Computed values

hydroxylated (-111) surface of monoclinic HfO2 with 2.3 terminal and 2.3 bridging OH groups per nm², C atom (bonded to 3 H and C; one of 8 alike) of intact adsorbed Ti(OiPr)4, coverage = 0.57/nm2 by r²SCAN+rVV10 → d_C-H 1.09 Å, carbon–carbon bond length 1.52 Å, z coordinate relative to the highest non-hydrogen atom of the slab without adsorbate 2.7 Å
α-quartz SiO2(10-10) with 7.6 vicinal silanols per nm², after adsorbing 4.6 HF per nm², removal of one surface atom as SiF4(g), 1.31 nm² cell by r²SCAN+rVV10 (remark: not checked against measurements; an upper bound) → minimum removal energy over the sites sampled, any ligands coming from the surface 2.93 eV
amorphous Si2N2O surface carrying 1.7 NH2, 3.4 OH and 3.4 NH per nm², with 6.8 HF per nm² adsorbed, removal of one surface atom as H2O(g), surface unit cell of 1.18 nm² by rev-vdW-DF2//r²SCAN+rVV10 (remark: not checked against measurements; a rebuilt layer, which a real surface needn't reach; an upper bound; one patch of a glass that a learned potential made; the starting surface has a lower form) → minimum removal energy over the sites sampled, any ligands coming from the surface 1.11 eV
lattice diffusion of Pt in Ru by DFT (PBEsol) (remark: the same calculation in r2SCAN missed its lab check) → activation energy for migration of the Pt–vacancy pair on Ru sites 2.51 eV
ZrHfO4 in #7, Cr replacing Hf, polar orthorhombic phase, Hf and Zr in alternate (001) planes, charge 0, spin 1, about C1 symmetry, nucleus: Cr with 6 O at 1.79 to 2.15 Å, part of the defect and with the most spin by HSE06 hybrid DFT → N↑ − N↓ in the atom's Voronoi cell 2.072 electrons, N_s↑ − N_s↓ in the atom's PAW sphere 0.020 electrons, p contribution to the site's PAW-sphere spin magnetisation 0.019 electrons, d-projected spin magnetization within the atom's PAW sphere 2.047 electrons
second transition state in the aqueous cleavage of the B-O bond of B(OH)2-OSi(OH)3 (a cluster model of borosilicate glass) by OH⁻, no further explicit waters, etchant at 1 mol/L, associative path; at this point: B-O breaks by ωB97M-V/SMD//B3LYP-D4 → Wiberg bond index (WBI) for the B-O bond to the departing group 0.21, charge of the central B in Knizia's intrinsic atomic orbital scheme 0.94 e, IAO charge q(O) of the leaving atom -1.14 e
a single Ti adatom on Ni(111) under 1.5% of biaxial tension by RPBE → adatom–Ni bond length (shortest) at the lowest-barrier diffusion transition state 2.17 Å, height h at the TS of the most favorable hop, above the top atom of the clean surface 1.62 Å, Bader charge at the transition state of the lowest-barrier hop 1.04 e, abs(m_s) of the adatom from Hirshfeld partitioning, saddle point of the lowest-barrier hop 0.50 μB
amorphous ternary oxide containing indium and zinc in a mole ratio of 1 to 3, Zn atom (bonded to 5 O; to 4 O without the defect; 3.69 Å from the defect) at an O vacancy (charge 0; the missing O was bonded to 1 In and 3 Zn; nearest metals Zn at 1.5 Å, Zn at 1.5 Å, In at 2.1 Å, Zn at 2.5 Å and Zn at 3.0 Å) by LAK on r²SCAN geometries (remark: such values missed their lab check; a learned potential made the glass; it may ionize in a larger cell) → ⁶⁷Zn quadrupolar coupling constant C_Q -17.7 MHz
Mo(NH2)F5···NH3 precursor complex on the gas-phase protolysis pathway to Mo(NH2)2F4 + HF, singlet state by r²SCAN-D4//ωB97X-D3(BJ) (remark: not checked against measurements) → ΔH(298 K) relative to separated reactants -66.4 kJ mol⁻¹
c-BN, complex formed by interstitial H and C replacing B, net charge -2 e by r2SCAN meta-GGA (remark: such values missed their lab check) → initial-state N 1s core-level binding-energy shift relative to the perfect crystal, averaged over 2 atoms 1.7 Å from the defect center -0.60 eV, initial-state N 1s core-level binding energy shift relative to the pristine crystal for an atom 1.9 Å from the defect center -4.64 eV, initial-state N 1s core-level binding energy shift relative to the pristine crystal for an atom 2.0 Å from the defect center -3.48 eV, initial-state N 1s core-level binding energy shift relative to the pristine crystal for an atom 2.9 Å from the defect center -0.99 eV, initial-state N 1s core-level binding-energy shift relative to the perfect crystal (single atom 4.0 Å from the defect center, lower value of the 2 inequivalent sites at that distance) -3.60 eV, mean N 1s BE shift vs. defect-free bulk in the initial-state approximation (2 atoms 4.0 Å from the defect centre, higher-valued of 2 groups at this distance) -1.62 eV
AlN(10-10) surface with every topmost Al capped by one OH and every topmost N by one H, C atom (bonded to 3 H and Ga; one of 3 alike) of intact adsorbed GaMe3, coverage = 1.08/nm2 by r²SCAN+rVV10 (remark: the surface is metastable, as it has a lower form) → shortest C-H bond distance 1.09 Å, max. C-H bond distance 1.10 Å, d_C-Ga 1.99 Å, z coordinate relative to the highest non-hydrogen atom of the slab without adsorbate 1.9 Å
reaction MoH2Cp2* → MoH2(cyclo[CCHCHCHCH])(Cp)* + H* on Mo(321) precovered with 1.8 (Cp) per nm², 1.67 nm² surface supercell by harmonic transition-state theory on r²SCAN+rVV10//rev-vdW-DF2 (remark: the same calculation in rev-vdW-DF2 missed its lab check on clean surfaces' barriers; any barrier to entering the layer is left out; may be too fast, as any rise to the separated fragments isn't counted) → log10 of the probability of reaction per impinging gas molecule at 300 °C, provided the layer does not block it 0.0
hydrogen interstitial in a-SnO2, site average by HSE06 (relaxed in HSE06) (remark: a learned potential made the glass; not checked against measurements; some of its traps are shallow in r2SCAN, and may ionise in a larger cell) → formation energy difference ΔE_f (OH adjacent to two trapped electrons − hydride, q = -1) -1.30 eV
SrTiO3 in the amorphous state, reaction Sr-O + H2 → Sr-H + H-O of one molecule with one Sr-O bond, reacting bond 2.47 Å, picked for a low product, attacked Sr CN(O) = 8, leaving O CN = 1 Ti + 2 Sr, angles to the bond 102°/117° by rev-vdW-DF2 on r²SCAN+rVV10 geometries (remark: barely checked against measurements; a learned potential made the glass; other bonds change too; probably about 0.2 eV too low, to judge by coupled cluster on molecules; the search is unsure in glasses with a metal; reducing the cations instead may be far more favourable; the attacked bond doesn't fully break; a higher saddle may lie on the way) → energy of the transition state with respect to the separated reactants (free molecule and glass) 0.89 eV, barrier to reaction from the molecule's energetically most favourable state beside the bond 0.50 eV
F diffusion along the coherent interface of W(001) with TiN(001), 1:1 coincidence cell, rotation angle 0°, TiN strained by 5.9% and 5.9% by DFT (PBEsol) (remark: the same calculation in r2SCAN missed its lab check; an idealized interface) → ΔE_sub of F relative to the most stable F state there 1.02 eV
hydroxylated Al2O3(0001) of the α phase, with 15.3 bridging OH groups per nm², reaction O-H* + NbF5 → O-NbF4* + HF (first ligand exchange), 1.37 nm² surface cell by r²SCAN+rVV10 → saddle-point distance R(H···F) of the bond formed in the reaction 1.11 Å, saddle-point distance R(Nb···O) of the bond formed in the reaction 2.13 Å, saddle-point distance R(O···H) of the bond broken in the reaction 1.23 Å, saddle-point distance R(Nb···F) of the bond broken in the reaction 2.31 Å
amorphous ternary oxide containing gallium and zinc in a mole ratio of 1 to 5, Zn atom (bonded to 5 O; 3.42 Å from the defect) at interstitial H (charge +1; as a hydroxyl; nearest metals Zn at 2.5 Å, Zn at 2.5 Å, Zn at 2.6 Å, Zn at 2.8 Å and Zn at 2.9 Å) by LAK on r²SCAN geometries (remark: such values missed their lab check; a learned potential made the glass; includes a lasting rearrangement of the glass; the sign means little, as η is near 1) → ⁶⁷Zn quadrupolar coupling constant C_Q -24.5 MHz
a single Ag adatom on Ir(111) under 1.5% of biaxial tension by transition-state theory on r²SCAN+rVV10 (remark: not checked against measurements; the program warned about an electronic state) → hopping rate per path in the easiest direction at 25 °C 1.3e+10 s⁻¹, hopping rate per path in the easiest direction at 100 °C 3.3e+10 s⁻¹
CF2 on Si(111) terminated by one OH group per surface Si atom, coverage 0.87 per nm², reacted: its C on 2 Si, inserted into a surface bond, and in the surface 1 Si-Si bond opened by HSE06-D3//r²SCAN+rVV10 (remark: not checked against measurements; an idealized termination; other products may be lower) → reactive chemisorption energy, gas-phase reference (negative = exothermic) -1.45 eV
wurtzite GaN, complex formed by interstitial H and S replacing N, spin magnetic moments of 0 and 1 μB in charge states +2 and +1, respectively by HISS (remark: one charge is never the lowest (negative U); the pair isn't bound at some charges; from an extrapolated curve; such values missed their lab check) → Franck–Condon relaxation energy in charge state +1 after a vertical transition from charge state +2 0.99 eV, Huang–Rhys factor in charge state +1, starting from the geometry of charge state +2 25
Cu(V) Σ11 (113)/[1-10] symmetric tilt grain boundary, fcc Cu host with V at the boundary, A = 0.85 nm² per solute by r2SCAN meta-GGA (remark: only its sign was checked against measurements) → change in ideal work of separation per segregant atom, Rice-Wang thermodynamic model, segregant remaining at its as-fractured site (negative if embrittling) 0.26 eV, areal change in separation energy caused by the solute, with no solute rearrangement to other sites on the fracture surface 0.05 J m⁻²
SiHCl2 adsorbed on Si-terminated PtSi(011) (axes b < a < c) precovered with 4.4 PF3 per nm², 1.58 nm² surface supercell by rev-vdW-DF2 (remark: this method missed its lab check on clean surfaces; the surface itself rearranges; the layer rearranges into a higher form than its reference, and a lower one may exist; an adsorbed state may be short-lived; the layer has a lower arrangement that the search missed; the search may have missed a lower arrangement of the layer) → reaction energy to form it from the gases HCl, SiH4 and H2 -2.08 eV, change in adsorption energy relative to the clean surface (positive = weaker binding) 0.55 eV
HfOF2 (amorphous), reaction Hf* + F* + SiH4(g) → HfH* + SiH3F(g) at a top Hf atom (originally bonded to 6 F), surface unit cell of 1.39 nm² by RPBE//r²SCAN+rVV10 (remark: not checked against measurements; one site of one small amorphous model) → ligand uptake energy (negative = exothermic) 0.92 eV
ZrF4 (amorphous), top Zr atom (originally bonded to 6 F) carrying 4 Br (the surface has 4 F fewer), surface unit cell of 1.39 nm² by r²SCAN+rVV10 (remark: a state may be metastable; one site of one small amorphous model) → Bader atomic charge of Zr 2.52 e, total Bader charge of the ligands -2.17 e, outward movement of the Zr atom 0.15 Å, shortest Zr–surface bond length 2.02 Å, number of bonds still linking the Zr atom to the surface 3